When RbDyZnTe3 (Cmcm) is calculated with r2SCAN+rVV10, the elastic shear modulus is 13.6 GPa, the Young's modulus E is 34.3 GPa, the Poisson's ratio (μ) is 0.26, the density ρ is 5.73 g/cm³, the hydrostatic bulk modulus is 22.0 GPa and the universal anisotropic index is 3.0. When V4CrGa4 (I4/mmm) is calculated with r2SCAN meta-GGA, the elastic shear modulus is 68.2 GPa, the Young's modulus E is 175 GPa, the Poisson's ratio (μ) is 0.28, the density ρ is 7.07 g/cm³, the hydrostatic bulk modulus is 134 GPa and the universal anisotropic index is 1.0. When Ba₆In₂OF (Fm3̄m) is calculated with r2SCAN+rVV10, the elastic shear modulus is 17.5 GPa, the Young's modulus E is 44.4 GPa, the Poisson's ratio (μ) is 0.27, the density ρ is 5.44 g/cm³, the hydrostatic bulk modulus is 32.2 GPa and the universal anisotropic index is 0.00. When La₄ScAg₃ (Pmmm) is calculated with r2SCAN meta-GGA, the elastic shear modulus is 17.0 GPa, the Young's modulus E is 45.5 GPa, the Poisson's ratio (μ) is 0.34, the density ρ is 6.74 g/cm³, the hydrostatic bulk modulus is 47.9 GPa and the universal anisotropic index is 1.1. We ran r2SCAN+rVV10 on C₉H₁₈N₄O₆ (P1) and found that its elastic shear modulus is 9.2 GPa, its Young's modulus E is 24.0 GPa, its Poisson's ratio (μ) is 0.31, its density ρ is 1.50 g/cm³, its hydrostatic bulk modulus is 17.8 GPa and its universal anisotropic index is 1.8. When Y₄Rh₉Ge₅ (R3̄m) is calculated with r2SCAN meta-GGA, the elastic shear modulus is 79.3 GPa, the Young's modulus E is 205 GPa, the Poisson's ratio (μ) is 0.29, the density ρ is 8.93 g/cm³, the hydrostatic bulk modulus is 165 GPa and the universal anisotropic index is 0.22. We ran r2SCAN meta-GGA on FeRuP (Pnma) and found that its elastic shear modulus is 106 GPa, its Young's modulus E is 272 GPa, its Poisson's ratio (μ) is 0.29, its density ρ is 8.82 g/cm³, its hydrostatic bulk modulus is 213 GPa and its universal anisotropic index is 0.06. We ran r2SCAN meta-GGA on CaLa4Al5 (P4/mmm) and found that its elastic shear modulus is 22.1 GPa, its Young's modulus E is 57.5 GPa, its Poisson's ratio (μ) is 0.30, its density ρ is 4.45 g/cm³, its hydrostatic bulk modulus is 48.0 GPa and its universal anisotropic index is 12.